cubic Ag2O (Pn-3m) (-2.4% biaxial strain parallel to (001), zero out-of-plane strain) was studied in DFT (PBEsol) (remark: doubtful: the gap is so narrow that the bands may be crossed or inverted), where its theoretical E_g (direct) equals 0.034 eV. Experimentally, unstrained Ag2O (Pn-3m) has a band gap of 1.4 eV.

zinc-blende ZnS (F-43m) (-1% biaxial strain in the (001) plane) was studied in DFT (PBE), where its theoretical E_g (direct) equals 2.153 eV. Experiment gives unstrained ZnS (β, zincblende, F-43m) a band gap of 3.84 eV.

Ga3Al3As5Sb (Cm) was studied in HSE06@PBE, where its theoretical E_g (direct) equals 1.267 eV.

Within PBE+D3(BJ), CaCd2As2 (P-3m1) is found to have a theoretical E_g (direct) of 0.321 eV.

Within HSE06+D3(BJ), Ca2STe (P-6m2) is found to have a theoretical E_g (direct) of 3.599 eV.

B3As2Sb (P3m1) (ε_[0001] = -1.6%, uniaxial) was studied in HSE06@PBE, where its theoretical E_g (direct) equals 2.193 eV.

wurtzite CuH was studied in r2SCAN meta-GGA, where its theoretical E_g (direct) equals 1.737 eV.

Within DFT (PBE), a freestanding sheet of SnTe (+1.5% in-plane uniaxial strain perpendicular to the shortest lattice vector, other dimensions fixed) (remark: doubtful: the k-points may have missed a band edge, or a crossing of bands) is found to have a theoretical E_g (direct) of 0.782 eV.

Sc2Ge2Te5 (P-3m1) was studied in DFT-LDA, where its theoretical E_g (direct) equals 0.853 eV.

Within DFT (PBEsol), TiSiO4 (P2) (strained +3% in shear between [100] and [001]) is found to have a theoretical E_g (direct) of 4.025 eV.

SnSSe (P3m1) (ε_[1-100] = -1.2%, uniaxial) was studied in PBE0@PBE, where its theoretical E_g (direct) equals 2.290 eV.

Within WC, calcite-type NiCO3 (ε_biax = +0.5% in the (0001) plane) is found to have a theoretical E_g (direct) of 1.552 eV.

Within DFT-LDA, PbZnSe2 (P-6m2) is found to have a theoretical E_g (direct) of 0.315 eV.

ordered Ge0.25Si0.75 (R3m) (1.5 GPa) was studied in HSE06@PBE, where its theoretical E_g (direct) equals 1.729 eV.

Within HSEsol, ordered Cs0.5Rb0.5CuHfN2 (I-42m) (ε_biax = +1.5% in the (001) plane) is found to have a theoretical E_g (direct) of 1.786 eV.

ordered SnS0.5Se0.25Te0.25 (Pm) (ε_biax = -0.5% in the (100) plane) was studied in PBE0@PBE, where its theoretical E_g (direct) equals 1.841 eV.